First-principles data

LDA gives the (001) surface of CrGe2 (Pnma) (16.3 Å film) a density of states within about 0.2 eV of the Fermi energy of 0.435 states/eV per atom, a spin polarization around the Fermi energy of -2.77 % and a highest spin moment of any atom of 3.232 Bohr magnetons.
PBEsol+D3 gives a neutral Ga vacancy (site 4 of 6) in Ga6AlSb7 (P1) (28-atom cell, from the pure elements) (remark: doubtful: it includes the strain energy of another functional's geometry) a formation enthalpy of 2.2 eV.
HSE gives the (11-20) surface plane of NiCo2Ru (P-6m2) (7.7 Å film) (remark: doubtful: the cells may be in different spin or electronic states, so their differences needn't come from the stated change) a density of states within about 0.2 eV of the Fermi energy of 0.336 states/eV per atom and a spin polarization around the Fermi energy of -9.66 %.
GGA-PBEsol gives the (11-20) surface of Ca2BiSb (R3m) (4.9 Å film) a γ_surf of 0.7 J/m2.